DFT results

compound; case; theory; remark; Bader charge on Si at the site of attack [e]; atoms-in-molecules (AIM) net charge of the leaving nitrogen [e]
hydrogenated amorphous silicon nitride (SiN:H) with 20% H (modelled as Si44N62H26); reaction Si-N + H2 → Si-H + H-N of one molecule with one Si-N bond, at one 1.71 Å bond picked as typical, with the attacked Si bonded to 4 N, and the leaving N to 3 Si at angles of 117° and 126° to the bond, before the molecule comes; r2SCAN+rVV10; the glass is a bond-switching model; 3.10; -2.33